bare a-HfO2, reaction Hf(NMe2)4 → Hf(NMe2)3* + NMe2* (Hf(NMe2)4 = tetrakis(dimethylamido)hafnium) at a full inhibitor layer of aniline (bound by aniline → C6H6N* + H*; 1.7 per nm²), less one molecule per cell,, 1.19 nm² cell, gas at 10 Pa by transition-state theory on HSE06-D3(BJ)//r2SCAN+rVV10 (remark: not checked against measurements; from a constrained structure, not a true saddle; one patch of a glass that a learned potential made; other bonds change too; the constraint may raise the top; the reference layer relaxed to a lower form; with estimated vibrations) -> log10 of the net turnover frequency in s⁻¹ at 150 °C, neglecting competing reactions 0.5, log10 of the net turnover frequency in s⁻¹ at 250 °C, neglecting competing reactions 2.8, log10 of the net turnover frequency in s⁻¹ at 350 °C, neglecting competing reactions 3.9
amorphous Al2O3 with 7.2 F per nm², reaction [C6H7N]* + HfCl4 → [C6H7N]·HfCl4 at a full inhibitor layer of aniline (bound by aniline → aniline*; 0.9 per nm²), 1.11 nm² cell, gas at 10 Pa by transition-state theory on r2SCAN+rVV10 (remark: not checked against measurements; no saddle was found; one patch of a glass that a learned potential made; the products lie above the transition state; the slab has a lower form; with estimated vibrations) -> log10 of the net turnover frequency in s⁻¹ at 150 °C, neglecting competing reactions -10.1, log10 of the net turnover frequency in s⁻¹ at 250 °C, neglecting competing reactions -5.2, log10 of the net turnover frequency in s⁻¹ at 350 °C, neglecting competing reactions -3.4
bare W(110), reaction MoO2Br2 → MoO2Br* + Br*, 1.13 nm² cell, gas at 10 Pa by transition-state theory on rev-vdW-DF2//r2SCAN+rVV10 (remark: this method missed its lab check on sticking probabilities; a higher saddle may lie on the way; a lower, reacted state exists; the product can fall back, so it assumes a further step that takes 1 s; the saddle may be that of another motion) -> log10 of the net turnover frequency in s⁻¹ at 150 °C, neglecting competing reactions 1.4, log10 of the net turnover frequency in s⁻¹ at 250 °C, neglecting competing reactions 1.1, log10 of the net turnover frequency in s⁻¹ at 350 °C, neglecting competing reactions 0.9, log10 of the net turnover frequency in s⁻¹ at 450 °C, neglecting competing reactions 0.7
amorphous SiO2 surface with an OH density of 4.1 nm⁻² and chemisorbed O-Co(CO)2* formed when CoCp(CO)2 reacts at O-H* and releases CpH, reaction Co(CO)2* + H2 → Co(CO)(H2)* + CO, 1.45 nm² cell, gas at 10 Pa by transition-state theory on r2SCAN+rVV10 (remark: not checked against measurements; a lower path may exist; no saddle was found; one patch of a glass that a learned potential made; the precursor's own reaction is doubtful; the slab has a lower form) -> log10 of the net turnover frequency in s⁻¹ at 150 °C, neglecting competing reactions -10.7, log10 of the net turnover frequency in s⁻¹ at 250 °C, neglecting competing reactions -7.7, log10 of the net turnover frequency in s⁻¹ at 350 °C, neglecting competing reactions -5.6, log10 of the net turnover frequency in s⁻¹ at 450 °C, neglecting competing reactions -4.2
clean Cu(111), reaction C4H7O2* + H2O → nPrCOOH + OH* at a full inhibitor layer of butanoic acid (bound by nPrCOOH → C4H7O2* + ½ H2; 6.1 per nm²), 1.48 nm² cell, gas at 10 Pa by transition-state theory on optB88-vdW//r2SCAN+rVV10 (remark: r2SCAN+rVV10 missed its lab check on layers' densities and losses; a higher saddle may lie on the way; a lower path may exist; includes a rearrangement of the surface; may be too slow, as its settled product isn't used) -> log10 of the net turnover frequency in s⁻¹ at 150 °C, neglecting competing reactions -4.6, log10 of the net turnover frequency in s⁻¹ at 250 °C, neglecting competing reactions -3.4, log10 of the net turnover frequency in s⁻¹ at 350 °C, neglecting competing reactions -2.6, log10 of the net turnover frequency in s⁻¹ at 450 °C, neglecting competing reactions -2.1
clean Mo(110), reaction Mo(CO)6 → Mo(CO)5* + CO* at a full inhibitor layer of HCOOH (bound by HCOOH → CHO2* + ½ H2; 7.2 per nm²), less one molecule per cell,, 1.54 nm² cell, gas at 10 Pa by transition-state theory on r2SCAN+rVV10 (remark: not checked against measurements; from a constrained structure, not a true saddle; the inhibitors move aside, over an unknown barrier; the top may be a constrained point on the way into the layer; with estimated vibrations) -> log10 of the net turnover frequency in s⁻¹ at 150 °C, neglecting competing reactions -12.4, log10 of the net turnover frequency in s⁻¹ at 250 °C, neglecting competing reactions -10.7, log10 of the net turnover frequency in s⁻¹ at 350 °C, neglecting competing reactions -9.6
amorphous WO3 with 4.1 OH per nm² (a model of tungsten's native oxide), carrying the product of O-H* + Ru(EtCp)(NC4H4) → O-Ru(EtCp)* + pyrrole, reaction Ru(EtCp)* + H2 → RuH(EtCp)* + H* (with that H on an atom that held the fragment), 1.46 nm² cell, gas at 10 Pa by transition-state theory on r2SCAN+rVV10 (remark: not checked against measurements; includes a rearrangement of the surface; one patch of a glass that a learned potential made; the product can fall back, so it assumes a further step that takes 1 s; the reference surface relaxed to a lower form) -> log10 of the net turnover frequency in s⁻¹ at 150 °C, neglecting competing reactions -15.9, log10 of the net turnover frequency in s⁻¹ at 250 °C, neglecting competing reactions -14.8, log10 of the net turnover frequency in s⁻¹ at 350 °C, neglecting competing reactions -14.1, log10 of the net turnover frequency in s⁻¹ at 450 °C, neglecting competing reactions -13.6
bare TiN(100), reaction [C6H9]* + RuO4 → [C6H9]O2RuO2* at a full inhibitor layer of 1-hexyne (bound by BuCCH → C6H9* + ½ H2; 5.6 per nm²), 1.78 nm² cell, gas at 10 Pa by transition-state theory on rev-vdW-DF2//r2SCAN+rVV10 (remark: not checked against measurements; from a constrained structure, not a true saddle; its electronic state is in doubt; other bonds change too; the adsorbed precursor is ionized, so this holds only at about one per cell; the rate leaves out the wait in a deeper state, so may be far too fast; the top may be a constrained point on the way into the layer; with estimated vibrations) -> log10 of the net turnover frequency in s⁻¹ at 150 °C, neglecting competing reactions 3.1, log10 of the net turnover frequency in s⁻¹ at 250 °C, neglecting competing reactions 2.7, log10 of the net turnover frequency in s⁻¹ at 350 °C, neglecting competing reactions 2.4
OH-terminated a-MoO3 (4.1 OH/nm²) as a model for molybdenum native oxide, reaction O-H* + MoO2Cl2 → O-MoO2Cl* + HCl at a full inhibitor layer of bis(dimethylamino)dimethylsilane (bound by SiMe2(NMe2)2 + H* → SiC4H12N* + C2H7N; 2.0 per nm²), 1.46 nm² cell, gas at 10 Pa by transition-state theory on optB88-vdW//r2SCAN+rVV10 (remark: not checked against measurements; from a constrained structure, not a true saddle; one patch of a glass that a learned potential made; with estimated vibrations) -> log10 of the net turnover frequency in s⁻¹ at 250 °C, neglecting competing reactions -0.3, log10 of the net turnover frequency in s⁻¹ at 400 °C, neglecting competing reactions -0.5, log10 of the net turnover frequency in s⁻¹ at 550 °C, neglecting competing reactions -0.5
wurtzite CoO(0001) with 5.7 bridging OH per nm² (a model of cobalt's native oxide), reaction Ru(tmm)(CO)3 → Ru(tmm)(CO)2* + CO (Ru(tmm)(CO)3 = tricarbonyl(trimethylenemethane)ruthenium) at a full inhibitor layer of ethanol (bound by EtOH + OH* → C2H5O* + H2O; 5.7 per nm²), less one molecule per cell,, 1.40 nm² cell, gas at 10 Pa by transition-state theory on rev-vdW-DF2//r2SCAN+rVV10 (remark: not checked against measurements; from a constrained structure, not a true saddle; this method nearly closes the oxide's gap; with estimated vibrations) -> log10 of the net turnover frequency in s⁻¹ at 150 °C, neglecting competing reactions -28.9, log10 of the net turnover frequency in s⁻¹ at 250 °C, neglecting competing reactions -23.5, log10 of the net turnover frequency in s⁻¹ at 350 °C, neglecting competing reactions -19.8
bare (001) face of TiSi2 in the C54 structure (Strukturbericht notation), reaction C6H6N* + H2O → aniline + OH* at a full inhibitor layer of aniline (bound by aniline → C6H6N* + H*; 4.5 per nm²), 1.57 nm² cell, gas at 10 Pa by transition-state theory on rev-vdW-DF2//r2SCAN+rVV10 (remark: r2SCAN+rVV10 missed its lab check on layers' densities and losses; a higher saddle may lie on the way; a lower path may exist; the loss may only thin the layer; the saddle may be that of another motion; the slab has a lower form) -> log10 of the net turnover frequency in s⁻¹ at 150 °C, neglecting competing reactions -3.1, log10 of the net turnover frequency in s⁻¹ at 250 °C, neglecting competing reactions -1.4, log10 of the net turnover frequency in s⁻¹ at 350 °C, neglecting competing reactions -0.5, log10 of the net turnover frequency in s⁻¹ at 450 °C, neglecting competing reactions -0.2
clean Co(0001), reaction C6H9* + H2 → hexyne + H* at a full inhibitor layer of 3-hexyne (bound by hexyne → C6H9* + ½ H2; 3.4 per nm²), 1.47 nm² cell, gas at 10 Pa by transition-state theory on r2SCAN+rVV10 (remark: this method missed its lab check on layers' densities and losses; a higher saddle may lie on the way; a lower path may exist; the loss may only thin the layer) -> log10 of the net turnover frequency in s⁻¹ at 150 °C, neglecting competing reactions -2.7, log10 of the net turnover frequency in s⁻¹ at 250 °C, neglecting competing reactions -0.4, log10 of the net turnover frequency in s⁻¹ at 350 °C, neglecting competing reactions 1.1, log10 of the net turnover frequency in s⁻¹ at 450 °C, neglecting competing reactions 2.2